DFT results

[DD-RSH-CAM] γ-InSe (R3m, #160), Cl_i center: distance from the Cl atom to its nearest neighbour, In (charge +1) = 2.48 Å, distance from the Cl atom to its nearest neighbour, In (charge -1) = 2.80 Å
[r2SCAN] wurtzite InN (P63mc), Cl on N's site: distance from the Cl atom to its nearest neighbour, In (charge +2) = 2.59 Å, displacement of the Cl atom from the lattice site (charge +2) = 0.07 Å
[HSE06] In4AsP3 (P-43m), Cl on P's site, an ordered alloy: distance from the Cl atom to its nearest neighbour, In (charge 0) = 2.57 Å, displacement of the Cl atom from the lattice site (charge 0) = 1.07 Å
[HSE06] zinc-blende InSb (F-43m, #216), Cl_Sb center: distance from the Cl atom to its nearest neighbour, In (charge +2) = 2.82 Å, displacement of the Cl atom from the lattice site (charge +2) = 0.37 Å